Calculated properties

Task: estimate the GGA-PBEsol result for the band of the antisymmetric Mo-Cl stretch of Cl bonded to Mo (one mode per cell) at the reacting site before the step O-MoCl4* + BEt3 → O-MoEtCl3* + BEt2Cl (earlier: MoCl5 binds at O-H and loses Cl as HCl) on (101)-oriented alpha-cristobalite SiO$_2$ with 4.9 Q3 Si-OH surface sites per nm² (1.6 nm² cell) (remark: not checked against measurements; less sure, as it couples to atoms that were held).
Answer: IR intensity per cell with the field normal to the surface 0.7 km/mol

Q: What does GGA-PBEsol give for the band of the bend of SiH bonded to three Si (2 modes per cell) at the reacting site before the step Br* + H* → HBr(g) (at the two atoms of one dimer (Si-Br and Si-H)) on otherwise clean Si(001)-2×1 (2.4 nm² cell) (remark: not checked against measurements)?
A: The IR intensity per cell with the field normal to the surface is 0.0 km/mol.

Task: estimate the GGA-PBEsol result for the band of the symmetric Si-N stretch of NH bonded to two Si (mixed with the skeletal bend at Si bonded to C, N and two O; antisymmetric Si-O stretch of O bonded to C and Si; the higher in wavenumber of 2 such; one mode per cell) at the reacting site after the step N-H* + Si(nPr)(OMe)3 → N-Si(nPr)(OMe)2* + MeOH on β-Si3N4(0001) with 6.0 NH2 and 6.0 NH per nm² (1.5 nm² cell) (remark: not checked against measurements; the product may have lower forms; rough, from few k-points).
Answer: IR band intensity per simulation cell (sum over both field directions parallel to the surface) 67 km/mol